First-principles data

cubic ordered AlSb₀.₁₂₅As₀.₈₇₅ (F4̄3m, no. 216), B-on-As substitution (BAs), ordered alloy, Wyckoff 4b, NN: 4 Al, d_avg = 2.48 Å, Δμi = 0 vs. pure elements
functional: HSE06
remark: not checked against measurements
formation energy with Fermi level in mid gap: 3.37 eV
most stable charge with Fermi level in mid gap: -2 e
formation energy with Fermi level at valence band top (charge -1): 4.46 eV
formation energy with Fermi level at valence band top (charge -2): 5.03 eV

tellurantimony (Sb₂Te₃), Br-on-Te substitution (BrTe), 3a site, 6-fold coordinated by Sb, average neighbour distance 3.17 Å, with elemental reservoirs
functional: rev-vdW-DF2 with HSE06 band edges
remark: an unsure finite-size correction; not checked against measurements
formation energy with Fermi level in mid gap: -0.34 eV
most stable charge with Fermi level in mid gap: 1 e

triclinic ordered GeSe₀.₇₅S₀.₂₅ (P1̄, no. 2), Br-on-Se substitution (BrSe), chemically ordered alloy, 2i position bonded to 3 germanium atoms at 2.56 Å on average, referenced to the pure elemental phases
functional: rev-vdW-DF2 with HSE06 band edges
remark: not checked against measurements
formation energy with Fermi level in mid gap: 0.24 eV
most stable charge with Fermi level in mid gap: 1 e

cubic ordered AlSb₀.₇₅As₀.₂₅ (P4̄3m, no. 215), H-on-Sb substitution (HSb), ordered compound, μi set to the pure elements
functional: HSE06
remark: not checked against measurements
formation energy with Fermi level in mid gap: 2.87 eV
most stable charge with Fermi level in mid gap: 0.00 e
formation energy with Fermi level at valence band top (charge +2): 2.19 eV
formation energy with Fermi level at valence band top (charge 0): 2.87 eV
formation energy with Fermi level at valence band top (charge -2): 5.31 eV